formula & symmetry & case & functional & remark & result \\
\hline
the aqueous cleavage of the Si-Ge bond of SiH3-GeH3 (a cluster model of SiGe) by F⁻ & - & 3 further explicit waters, etchant at 1 mol/L, associative path & ωB97M-V/SMD//B3LYP-D4 & this method missed its lab check & ΔG(separated reactants → product complex) at 25 °C -27.5 kJ/mol \\
wurtzite GaN containing 16.7 at.% yttrium relative to total cations & - & (0001) film, -2% biaxial strain, one Ga$_{40}$Y$_8$N$_{48}$ SQS, lowest-barrier unconstrained switching path found, 48 f.u. & r2SCAN+rVV10 & - & volume per cation at the transition state 24.51 Å^3; c/a ratio at the saddle point 1.698; calculated VBM–CBM gap (at the transition state) 2.1 eV \\
amorphous HfO2 with 6.7 OH per nm² & - & full inhibitor layer of (tert-butyl)(dimethylamino)dimethylsilane (bound by SiMe2(tBu)(NMe2) + H* → SiC6H15* + C2H7N), 1.19 nm² cell, 1.7 molecules per nm² & ωB97M-V//r2SCAN+rVV10 & r2SCAN+rVV10 missed its lab check on layers' densities and losses; one patch of a glass that a learned potential made; this layer may not form & mean ΔE$_r$ per molecule -1.23 eV; reaction energy of putting back the most weakly held molecule -1.36 eV \\
amorphous Ta2O5 with 4.7 OH per nm² & - & surface O atom (bonded to H and Ta; 0.3 Å below the surface's top heavy atom) & r2SCAN ΔSCF on r2SCAN+rVV10 geometries & its lab check passed, but had no case like this; one small patch, and a learned potential made the glass; the surface is metastable, as it has a lower form & binding energy E$_b$ of the oxygen 1s level with respect to the vacuum level on a scale anchored to one measured peak 537.35 eV; XPS chemical shift of O 1s from the substrate component 2.12 eV; ΔBE_initial(O 1s) vs. substrate peak 0.83 eV; screening component of the substrate-referenced oxygen 1s binding-energy shift 1.29 eV \\
Rh self-diffusion along the coincidence interface of Rh(111) with bcc Ta(110) & - & CSL-type match of 6:5 surface cells, in-plane rotation 19.5°, Ta strain -0.4% and -2.4% & RPBE & the same calculation in r2SCAN missed its lab check; an idealized interface; metastable, as the host can rebuild around the defect; the defect probably lies lower away from the interface & activation energy difference relative to bulk diffusion, along the easiest direction -0.55 eV \\
decomposition of adsorbed Mo(PF$_2$)(PF$_3$)$_3$ to adsorbed Mo(PF$_3$)$_3$ and adsorbed PF$_2$ on the Mo(110) surface & - & - & rev-vdW-DF2 & this method puts whole depositions too far uphill & reaction energy E$_{rxn}$, non-interacting separate adsorbates -0.36 eV \\
gas-phase reaction Al(CH3CH(CH3)O)(CH3)2 + Si(OH)(NH2)3 → Al(CH3CH(CH3)O)(OSi(NH2)3)(CH3) + CH4 & - & second reactant: a molecular model of a silanol on nitride; surface modeled: silicon nitride & r2SCAN-D4//ωB97X-D3(BJ) & not checked against measurements & H(TS) − H(separated reactants) at 298 K on the singlet (S = 0) surface -49.5 kJ/mol \\
gaseous PdOF & - & name: fluorooxopalladium & ωB97X-D3(BJ) & - & ω$_{harm}$ (mode 1 of 4, numbered by increasing wavenumber) 156 1/cm; ω$_{harm}$ (mode 2 of 4, numbered by increasing wavenumber) 159 1/cm; ω$_{harm}$ (mode 3 of 4, numbered by increasing wavenumber) 601 1/cm; ω$_{harm}$ (mode 4 of 4, numbered by increasing wavenumber) 770 1/cm \\
gas-phase reaction SiF3(NHiPr) → SiHF3 + HN=CMe2 & - & - & r2SCAN-D4//PBE0-D3(BJ) & not checked against measurements & ΔH‡ (298 K), one step 268.3 kJ/mol \\
hcp Ru(10$\bar{1}$0) / hcp Ru(10$\bar{1}$0) interface with 15.6 O atoms per nm² inserted & - & stacking from bottom to top, close-packed rows parallel & DFT-r2SCAN & an idealized interface & areal Bader charge density of the O -14.8 e/nm² \\
monoclinic ZnGaInO$_4$ & P2/m & F$_{\mathrm{i}}$–F$_{\mathrm{O}}$ center, Ga and Zn ordered in rows, charge +2, spin 1, on the O site with 2 Ga and 2 Zn at a mean 1.99 Å, about C1 symmetry, nucleus: O with 1 Ga at 1.94 Å and 2 Zn at 2.05 Å, with the most spin & r2SCAN on HSE06 geometries & the defect's images may have set the spin's place; in a test radical the isotropic part was over 25% off the all-electron value & isotropic hyperfine interaction with the oxygen-17 nucleus -41.2 MHz; oxygen-17 anisotropic hyperfine constant b, defined by A∥ = a + 2b -48.5 MHz \\
gas-phase reaction MoOCl3 → MoCl3 + O & - & - & optB88-vdW//PBE0-D3(BJ) & not checked against measurements & molar reaction enthalpy at 298 K 657.5 kJ/mol \\
AlBr$_2$I(a) → AlBrI(a) + Br(a) on the Al-terminated (110) face of Al$_3$Ti & - & - & harmonic transition-state theory on rev-vdW-DF2 & this method missed its lab check on barriers & log10 of the forward rate constant in s⁻¹ at 200 °C 11.7; log10 of the forward rate constant in s⁻¹ at 300 °C 11.8; log10 of the forward rate constant in s⁻¹ at 400 °C 11.9; log10 of the backward rate constant in site⁻¹ s⁻¹ at 300 °C and unit coverages 11.9; log10 of the reactive sticking probability at 300 °C 0.0 \\
bare α-Al2O3(0001) & - & reaction HfCl3* → HfCl2* + Cl* (further dissociation; following HfCl4 → HfCl3* + Cl*; the grafted Hf is bonded to three O of the surface), 1.37 nm² cell & ωB97M-V//r2SCAN+rVV10 & not checked against measurements; a lower path may exist & activation barrier from the start of the path 2.60 eV; activation energy of the reverse reaction 0.93 eV \\
amorphous SiO$_2$ surface with 4.1 OH groups per nm² & - & band of the C-H stretch of CH2 bonded to C and N (the lower in wavenumber of 2 such; one mode per cell) at the reacting site after the step O-H* + Hf(NEtMe)4 → O-Hf(NEtMe)3* + HNEtMe, in-plane cell area of 1.5 nm² & r2SCAN+rVV10 & not checked against measurements; one small patch, and a learned potential made the glass; the product may have lower forms & out-of-plane IR intensity per cell 13 km/mol \\
Mn substituting for one Cu atom in the first layer of the Cu(111) surface & - & - & rev-vdW-DF2 & - & perpendicular height of manganese measured from the outermost atoms of the clean surface 0.17 Å; Δr(Mn) relative to the lattice site 0.17 Å; shortest d(Mn–Cu) 2.57 Å; Bader charge on Mn 0.53 e; change in the slab's magnetic moment 4.1 μB; Δr$_{max}$ (host atoms) 0.02 Å \\